Simulation summary

| crystal | space group | case | theory | remark | highest optical phonon frequency at Γ [cm^-1] |
|---|---|---|---|---|---|
| Na2MgSiTe4 | I-42m | fixed Na2MgSiSe4 cell | r2SCAN | without LO-TO splitting | 380 |
| BaSb | P-6m2 | - | SG4 | without LO-TO splitting | 135 |
| Sn3Ge2Si | P3m1 | - | LDA | without LO-TO splitting | 347 |
| SnSi3Ge6 | Cm | sheared by +3.38% between the [010] and [100] axes | GFN1-xTB (tight binding) | without LO-TO splitting | 349 |
| Ag2CdSnSTe3 | Cm | -3% strain applied along the [010] axis | PBEsol | without LO-TO splitting | 288 |
| PbSe | R-3m | - | rVV10 | without LO-TO splitting | 169 |
| CdHgS2 | P-4m2 | at 8 GPa | PBEsol | without LO-TO splitting | 325 |
| Na2ThP2 | P-3m1 | - | r2SCAN | without LO-TO splitting | 268 |
| CsZn4BiAs2 | P4/mmm | at 1.5 GPa | HSE06 | without LO-TO splitting | 223 |
| SnPtS2Se2 | P3m1 | - | r2SCAN+rVV10 | without LO-TO splitting | 341 |
| RbCeS2 | R-3m | +1.2% uniaxial strain along [1-100] | r2SCAN | without LO-TO splitting | 244 |
| Cs5CuO2Te | P4/mmm | - | r2SCAN | without LO-TO splitting | 611 |
| CdSc2O4 | P-42m | on the lattice of CdGa2O4 | r2SCAN | without LO-TO splitting | 702 |
| Y2SiS | P4/mmm | - | PBEsol | without LO-TO splitting | 314 |
| RhCu2In | P4/mmm | +1.2% strain applied along the [001] axis | HSE06 | without LO-TO splitting | 220 |
| InGa4PAs4 | R3m | at 2 GPa | HSE06 | without LO-TO splitting | 376 |
| Fe8B3C | P422 | - | SevenNet-l3i5 (machine-learned potential) | without LO-TO splitting | 506 |
| Ta2WMoC4 | Amm2 | - | PBEsol | without LO-TO splitting | 707 |
| CuAuBi3 | P21/m | - | r2SCAN | without LO-TO splitting | 158 |
| Rb2ZrF4Cl2 | C2/m | - | r2SCAN | without LO-TO splitting | 557 |
| HgSbP | Cm | -0.8% strain applied along the [010] axis | rVV10 | without LO-TO splitting | 328 |
| NbMo2 | Cmcm | at 6 GPa | SevenNet-l3i5 (machine-learned potential) | without LO-TO splitting | 226 |
| InAgZn | P-6m2 | - | r2SCAN | without LO-TO splitting | 169 |
| SrGa4O7 | C2/c | +1.6% strain applied along the [001] axis | r2SCAN | without LO-TO splitting | 828 |